Calculated properties

Within LDA, Cu2Ta2C [R-3m, No. 166] (remark: doubtful: it includes the strain energy of another functional's geometry) is found to have an E_form of -0.1 eV atom⁻¹. Hf2V2C3 [R3m, No. 160] was studied in r2SCAN, where its E_form equals -0.7 eV atom⁻¹. Within r2SCAN, TiIrO3 [R-3m] (remark: doubtful: it relaxed to a cell whose proportions differ from the given one's by over 8%) is found to have an E_form of -0.8 eV atom⁻¹. ZnSb2Te [R3m] was studied in rev-vdW-DF2, where its E_form equals -0.1 eV atom⁻¹. Ru3B2 [Imma, No. 74] was studied in r2SCAN (remark: doubtful: it includes the strain energy of another functional's geometry), where its E_form equals -0.1 eV atom⁻¹. CAl4Cl6O [R3m] was studied in LDA (remark: doubtful: it includes the strain energy of another functional's geometry), where its E_form equals -1.0 eV atom⁻¹. Within LDA, C8H5ClAs4 [P-1] (remark: doubtful: it includes the strain energy of another functional's geometry) is found to have an E_form of 0.4 eV atom⁻¹. AuCs4H3 [Fmmm, No. 69] (Fmm2 site ordering) was studied in HSE06, where its E_form equals -0.2 eV atom⁻¹.